Calculated properties

Formula & Space group & Functional & Result & experiment \\
\hline
O3-sodium chromite & - & r2SCAN+rVV10 & ρ$_{calc}$ 4.44 g/cm^3; energy relative to competing phases -151 meV/atom; cohesive energy 4.98 eV/atom & - \\
sodium iridate & Immm & r2SCAN & maximum atomic magnetic moment μ$_{max}$ 0.76 μ_B; μ$_{0M}$ 0.00 T; modulus of the electron spin polarization P(E$_{F}$) 0.0 %; FM stabilisation energy against the most favourable competing order -43.9 meV per magnetic atom & Na2IrO3 (C2/m): ordered moment = 0.22 μB (for Ir, zigzag order, neutron diffraction) \\
uranium(VI) oxide & Pm-3m & LDA & magnetic moment per atom 0.0 μB/atom & - \\
Sr2LuSbO6 & C2/m & DD-r2SCANH with spin-orbit coupling & DD-r²SCANH E$_{g}$(min. direct) − E$_{g}$(fundamental) 0.16 eV & - \\
Cs$_{2}$HgMnCl$_{6}$ & R-3m & r2SCAN & magnetic moment per atom 0.0 μB/atom & - \\
La$_{2}$AlAs & Cmcm & r2SCAN & magnetic moment per atom 0.0 μB/atom & - \\
Cs$_{3}$PtF & R-3c & r2SCAN & formation energy per atom -1.2 eV/atom & - \\
Mg5Cu3Al & C222 & r2SCAN & formation energy per atom -0.1 eV/atom & - \\